{"compound": "gaseous AlH2(NEt2)", "system": "name: (diethylamido)dihydridoaluminium", "method": "PBE0-D3(BJ)//ωB97X-D3(BJ)", "VIE [eV]": 8.20}
{"compound": "gaseous W(CO)4(SMe2)", "system": "name: tetracarbonyl(dimethyl sulfide)tungsten", "method": "B2GP-PLYP-D3(BJ)//ωB97X-D3(BJ)", "remark": "not checked against measurements", "VIE [eV]": 7.60, "adiabatic ionization energy (AIE) [eV]": 7.36, "EA (vertical) [eV]": 1.20, "adiabatic EA [eV]": 1.40, "E(neutral) − E(anion) at the anion's equilibrium geometry [eV]": 1.66}
{"compound": "gaseous Cu(OH)2", "system": "name: dihydroxocopper", "method": "CCSD(T)//ωB97X-D3(BJ)", "remark": "not checked against measurements", "VIE [eV]": 10.54, "adiabatic ionization energy (AIE) [eV]": 10.40, "EA (vertical) [eV]": 2.58, "adiabatic EA [eV]": 2.71, "E(neutral) − E(anion) at the anion's equilibrium geometry [eV]": 3.14}
{"compound": "gaseous Ir(thd)(CO)2", "system": "name: dicarbonyl(2,2,6,6-tetramethyl-3,5-heptanedionato)iridium", "method": "ωB97M-V//ωB97X-D3(BJ)", "remark": "not checked against measurements", "VIE [eV]": 8.05, "adiabatic ionization energy (AIE) [eV]": 7.80, "EA (vertical) [eV]": 0.24, "adiabatic EA [eV]": 0.60, "E(neutral) − E(anion) at the anion's equilibrium geometry [eV]": 0.88}
{"compound": "gaseous AlMeI", "system": "name: iodo(methyl)aluminium", "method": "PBE0-D3(BJ)//ωB97X-D3(BJ)", "remark": "not checked against measurements", "VIE [eV]": 7.59, "EA (vertical) [eV]": 1.17, "adiabatic EA [eV]": 1.67, "E(neutral) − E(anion) at the anion's equilibrium geometry [eV]": 2.02}
{"compound": "gaseous Hmmp", "system": "name: 1-methoxy-2-methyl-2-propanol", "method": "B2GP-PLYP-D3(BJ)//ωB97X-D3(BJ)", "VIE [eV]": 10.15, "adiabatic ionization energy (AIE) [eV]": 8.73}
{"compound": "gaseous ZnPh2", "system": "name: diphenylzinc", "method": "r2SCAN-D4//ωB97X-D3(BJ)", "remark": "not checked against measurements; an electronic state is unsure", "VIE [eV]": 8.30}
{"compound": "gaseous TiCp(NH2)", "system": "name: amido(cyclopentadienyl)titanium", "method": "PBE0-D3(BJ)//ωB97X-D3(BJ)", "remark": "not checked against measurements", "VIE [eV]": 6.07, "adiabatic ionization energy (AIE) [eV]": 5.98}
{"compound": "gaseous Co(SiCl3)", "system": "name: (trichlorosilyl)cobalt", "method": "PBE0-D3(BJ)//ωB97X-D3(BJ)", "remark": "not checked against measurements", "VIE [eV]": 8.38, "EA (vertical) [eV]": 1.40}
{"compound": "gaseous hfac", "system": "name: the neutral radical of the hexafluoroacetylacetonato ligand", "method": "B2GP-PLYP-D3(BJ)//ωB97X-D3(BJ)", "remark": "not checked against measurements", "VIE [eV]": 11.45, "EA (vertical) [eV]": 3.85}
{"compound": "gaseous ScFCl2", "system": "name: dichlorofluoroscandium", "method": "PBE0-D3(BJ)//ωB97X-D3(BJ)", "remark": "not checked against measurements", "VIE [eV]": 11.41, "adiabatic ionization energy (AIE) [eV]": 10.72, "EA (vertical) [eV]": 1.39, "adiabatic EA [eV]": 1.58, "E(neutral) − E(anion) at the anion's equilibrium geometry [eV]": 1.88}
{"compound": "gaseous SnCl2(OiPr)", "system": "name: dichloro(isopropoxo)tin", "method": "B2GP-PLYP-D3(BJ)//ωB97X-D3(BJ)", "remark": "not checked against measurements", "VIE [eV]": 8.92, "EA (vertical) [eV]": 2.95, "adiabatic EA [eV]": 3.85, "E(neutral) − E(anion) at the anion's equilibrium geometry [eV]": 4.46}